Calculated properties

optB88-vdW predicts that cubic tricobalt tetroxide in Fd-3m, no. 227 has a net magnetic moment μ of 0.00 μB/atom.
LAK predicts that tetragonal LaAgV2O6 in P4/mmm, no. 123 (pressure: 8 GPa) has a net magnetic moment μ of 0.20 μB/atom.
DFT-r2SCAN gives rhombohedral NaAsVO4 in R-3, no. 148 a net magnetic moment μ of 0.00 μB/atom.
DFT-PBE gives rhombohedral NiW in R-3m, no. 166 (with the lattice vectors of NiFe) a net magnetic moment μ of 0.00 μB/atom.
PBE+U gives orthorhombic BaCr2F10 in Fmm2, no. 42 a net magnetic moment μ of 0.31 μB/atom.
PBE+U gives monoclinic Na2Cr2Al2O7 in Cc, no. 9 a net magnetic moment μ of 0.46 μB/atom.
PBE+U gives monoclinic Ca2CdCrO5 in Cc, no. 9 a net magnetic moment μ of 0.23 μB/atom.
DFT-r2SCAN gives CuVOTe in P4/nmm a net magnetic moment μ of 0.53 μB/atom.